First-principles data

We ran LAK on a Si dopant on a P site in rhombohedral boron subphosphide (No. 166) (1-in-4 replacement) and found that its calculated widest gap near the Fermi level is 2.861 eV and its calculated gap between filled and empty levels is 0.000 eV. As measured, undoped B6P (boron carbide type, R-3m) has a band gap of 3.3 eV (300 K, indirect, E perpendicular to c, optical absorption).
We ran PBE+D3(BJ) on neutral interstitial H in willemite-II trisilicon tetranitride (28 atoms per supercell) and found that its calculated widest gap near the Fermi level is 4.042 eV and its calculated gap between filled and empty levels is 0.000 eV. As measured, undoped Si3N4 (amorphous) has a band gap of 5.0 eV (298 K).
We ran SCAN on the neutral Ga vacancy (next to 3 As and 1 P) in trigonal Al1 As1 Ga3 P3 (No. 156) (32 atoms per supercell) (remark: doubtful: the moment doesn't fit the electron count, so bands are partly filled on this k-mesh) and found that its calculated widest gap near the Fermi level is 0.852 eV and its calculated gap between filled and empty levels is 0.000 eV.
When monoclinic Al3 Ga3 In1 P7 (No. 8) is calculated with LDA, the calculated widest gap near the Fermi level is 1.370 eV and the calculated gap between filled and empty levels is 1.370 eV.